First-principles data

## cubic diamond (C), Al substitutional paired with a N substitutional, Cs geometry, charge q = -2
RPBE at r²SCAN's lattice results
mean distance from N to 2 C neighbours (for the defect's N, 96-site cell, one k-point): 1.357 Å